Simulation summary

nitrided SiO2 on 4H-SiC(11-20), Si atom (bonded to 1 H at 1.83 Å and 4 C at 1.89 to 1.94 Å; bonded to the added H; 3.8 Å into the 4H-SiC from the interface) at interstitial H (charge -1; 3.7 Å into the 4H-SiC from the interface) in a stack; HSE06 ΔSCF (remark: atoms' shifts narrowly missed their lab check; one small model of the interface; the frozen core made Si's shifts 12% too large in test molecules); core-level Si 2p binding-energy shift (relative to the mean line inside the 4H-SiC without the defect) -0.56 eV